Simulation summary

r2SCAN+rVV10 run on SrTiO₃ in the perovskite structure with 2 Ca and 2 Zr substituting for Sr and Ti, respectively, per 8 f.u., one quasi-random cell, stress-free, space group P1 (remark: not checked against measurements) finished: share of O in the valence band edge = 0.97, share of Ti in the conduction band edge = 0.88, share of O in the conduction band edge = 0.07
r2SCAN+rVV10 run on perovskite-type SrZrO₃ in which carbon replaces 1 of the zirconium atoms in 8 formula units, stress-free, space group P1 (remark: not checked against measurements) finished: share of O in the valence band edge = 0.95, share of Zr in the conduction band edge = 0.85, share of Sr in the conduction band edge = 0.08, share of O in the conduction band edge = 0.07
r2SCAN+rVV10 run on rutile TiO₂–HfO₂ with (100) superlattice ordering, 7 and 1 cation planes in turn, stress-free, space group P2/m (remark: not checked against measurements; the rutile cell can't hold a distortion that may lower it) finished: share of O in the valence band edge = 0.98, share of Ti in the conduction band edge = 0.95
r2SCAN+rVV10 run on perovskite SrHfO₃ with 1 In and 1 Ta both substituting for Hf per 8 formula units, lowest arrangement found, stress-free, space group P-1 (remark: not checked against measurements) finished: share of O in the valence band edge = 0.86, share of In in the valence band edge = 0.09, share of Ta in the conduction band edge = 0.49, share of Hf in the conduction band edge = 0.37, share of O in the conduction band edge = 0.09
r2SCAN+rVV10 run on perovskite KTaO3, (111) film at -2% biaxial strain, space group R-3m (remark: not checked against measurements) finished: share of O in the valence band edge = 1, share of Ta in the conduction band edge = 0.93
r2SCAN+rVV10 run on (110) SrTiO₃/SrZrO₃ perovskite SL, 3 and 1 cation planes in turn, stress-free, space group P21 (remark: not checked against measurements) finished: share of O in the valence band edge = 0.98, share of Ti in the conduction band edge = 0.87, share of Zr in the conduction band edge = 0.06
r2SCAN+rVV10 run on rutile cell of 16 TiO₂ formula units in which 1 Sc and 1 V occupy Ti sites, lowest arrangement found, stress-free, space group Cm (remark: not checked against measurements) finished: share of O in the valence band edge = 0.97, share of V in the conduction band edge = 0.63, share of Ti in the conduction band edge = 0.21, share of O in the conduction band edge = 0.15
r2SCAN+rVV10 run on perovskite-type BaZrO₃ in which silicon replaces 1 of the zirconium atoms in 8 formula units, stress-free, space group Cm (remark: not checked against measurements; its symmetry isn't settled) finished: share of O in the valence band edge = 0.99, share of Zr in the conduction band edge = 0.88, share of Ba in the conduction band edge = 0.07, share of O in the conduction band edge = 0.06
r2SCAN+rVV10 run on rock-salt CaO with 4 Mg for Ca in 16 formula units, one quasi-random cell, stress-free, space group Cm (remark: not checked against measurements) finished: share of O in the valence band edge = 0.98, share of Ca in the conduction band edge = 0.95